Computed values

[r²SCAN] NiSi2 (space group Fm-3m), free-standing 1.66 nm diameter [110] nanowire, 63 atoms per repeat, as Ni21Si42, 300 K, current along the wire, by projection on atomic spheres: ballistic conductance projected onto the under-coordinated atoms, normalised to the total = 70.0 %
[r2SCAN + Boltzmann transport with a constant mean free path] tetragonal Sc3Rh5B2 (space group P4/mbm), crystal structure from r2SCAN (remark: this method missed its lab check; so anisotropic that a polycrystal's value can lie far from the mean): apparent Hall density at T = 295 K based on the magnitude of the average RH = 0.606 ×10²² cm⁻³, Hall mobility μH at 295 K per nanometer of mean free path = 5.87 cm² V⁻¹ s⁻¹
[r2SCAN with semicore states] amorphous oxide with a metal composition of In:Ga:Zn = 1:1:2, Zn atom (bonded to 4 O at 1.94 to 1.99 Å), quenched structure 2, no defects (remark: such values missed their lab check; a learned potential made the glass): ⁶⁷Zn quadrupole coupling constant (C_Q) = 11.0 MHz
[RPBE//rev-vdW-DF2] surface reaction between IrCl(CO)3* and SiH3* giving Ir(CO)3* and SiH3Cl* on iridium (111) (remark: this method puts whole depositions too far uphill): reaction energy for separately adsorbed reactants and products = 0.28 eV
[r2SCAN+rVV10] bare TiN(100), reaction C6H9* + H2 → hexyne + H* at a full inhibitor layer of 3-hexyne (bound by hexyne → C6H9* + ½ H2; 2.8 per nm²), 1.78 nm² cell (remark: this method missed its lab check on layers' densities and losses): reaction barrier from the adsorbed state = 0.69 eV, TS energy relative to separated reactants = 0.47 eV, reaction energy to the adsorbed products, relative to the separated reactants = 0.00 eV, ΔE_rxn (separated reactants → separated products) = 0.72 eV, ΔE_des (gaseous product) = 0.72 eV
[ωB97M-V/SMD//B3LYP-D4 with 12 explicit outer waters] aqueous [Cu(C2H7NO)2(H2O)2]²⁺ ion, octahedral, doublet, ligand bound by 2 alcohol OH and 2 amine N, protonated at coordinated alcohol O ×2; ligand, in any protonation state: ethanolamine: total IAO charge of the explicit outer hydration shell = 0.38 e
[r2SCAN+rVV10] monoclinic HfO2(-111) ALD starting surface with 2.3 terminal hydroxyls and 2.3 bridging hydroxyls (OH) per nm², reaction O-H* + Hf(NEtMe)4 → O-Hf(NEtMe)3* + HNEtMe (first ligand exchange), surface supercell of 1.31 nm²: Hf-O bond length of the newly formed bond in the product = 1.91 Å
[LDA on rescaled PBEsol geometries] hexagonal Ru (space group P6_3/mmc), close-packed step edges (alternating A/B) on the (0001) face, non-reconstructed (0 1 -1 12) vicinal with single-height steps separating terraces of width 14.0 Å, per-step average over the alternating pair (remark: the same calculation in r2SCAN+rVV10 missed its lab check; not converged with the slab's thickness or the k-mesh): step energy per repeat unit along the edge = 642 meV, ledge energy per unit length = 240.2 meV/Å
[r²SCAN] amorphous InGaZnO4 (cooled at 3 K/ps), O atom (bonded to 1 Ga and 2 Zn; 2.76 Å from the defect) at interstitial H (charge -1; as H on metal; nearest metals Ga at 1.6 Å, In at 2.1 Å, Zn at 2.6 Å, Zn at 3.2 Å and Zn at 3.3 Å) (remark: such values missed their lab check; a learned potential made the glass; usually not the lowest form at this charge; includes a lasting rearrangement of the glass): ¹⁷O quadrupole coupling C_Q (eQV_zz/h) = 5.24 MHz, EFG asymmetry parameter η = 0.31
[transition-state theory on rev-vdW-DF2//r2SCAN+rVV10] silicon (001)-2x1 passivated with chlorine except at the sites involved, reaction Br* + H* → HBr(g) (recombinative desorption) at the two atoms of one dimer (Si-Br and Si-H), simulation cell of area 2.36 nm² (remark: r2SCAN+rVV10 missed its lab check on barriers; the products lie above the transition state; the saddle may be that of another motion): log10 of the first-order rate constant for barrier crossing in 1/s at 400 °C = -3.3, log10 of the first-order rate constant for barrier crossing in 1/s at 600 °C = 0.6, log10 of the first-order rate constant for barrier crossing in 1/s at 800 °C = 3.1, log10 of the first-order rate constant for barrier crossing in 1/s at 1000 °C = 4.9
[transition-state theory on r2SCAN+rVV10] pristine Mo(110), reaction AlMe3 → AlMe2* + Me* (AlMe3 = trimethylaluminium), 1.12 nm² supercell, gas pressure 10 Pa (remark: this method missed its lab check on sticking probabilities; a lower path may exist; a lower, reacted state exists): log10 of the first-order pre-exponential factor for reaction of the adsorbed species in s⁻¹ at 250 °C = 13.6, log10 k_fwd (k_fwd in s⁻¹, adsorbed reactant) at 250 °C = 12.5
[PBEsol] wurtzite AlN with Ca on 2.08% of the cation sites and O on 2.08% of the anion sites, stress-free, one quasi-random Al47CaN47O cell (remark: not checked against measurements): lattice parameter a = 3.126 Å, unit-cell parameter c = 4.990 Å
[ωB97M-V//ωB97X-D3(BJ)] reaction AlCl(PH3)(g) + e⁻ → AlCl⁻(g) + PH3(g) (remark: not checked against measurements): thermodynamic threshold energy at 0 K = 0.08 eV
[r²SCAN] β-Si3N4, H–H defect pair (H_i–H_i), charge 0, C3h symmetry, local vibrational mode: the only one, mainly a stretch of H-H: isotope shift of the harmonic frequency on replacing both H atoms of the defect with D = -1306.4 1/cm, harmonic frequency ratio r = ω(H,H)/ω(D,D) for the doubly deuterated defect = 1.414
[LAK on r2SCAN geometries] amorphous In-Ga-Zn oxide (In:Ga:Zn = 4:2:3), Ga atom (bonded to 4 O; 2.82 Å from the defect) at interstitial H (charge -1; as a hydroxyl; nearest metals Zn at 2.4 Å, Zn at 2.4 Å, Ga at 2.5 Å, Zn at 2.6 Å and Ga at 2.8 Å) (remark: such values missed their lab check; a learned potential made the glass; it may ionize in a larger cell; metals trap two of the electrons, and in HSE06 such forms are almost never as stable as charge +1): C_Q (e²qQ/h) of ⁷¹Ga = -17.7 MHz
[harmonic free energies on RPBE//rev-vdW-DF2] layer of surface-bound NH3 on (010)-oriented NiSi with nickel–silicon termination (unit cell with b < a < c), A = 1.16 nm² (remark: not checked against measurements; rough, and ignores reactions): equilibrium coverage at 200 °C and 10 Pa NH3 = 0.0 per nm², equilibrium coverage at 300 °C and 10 Pa NH3 = 0.0 per nm², equilibrium coverage at 400 °C and 10 Pa NH3 = 0.0 per nm²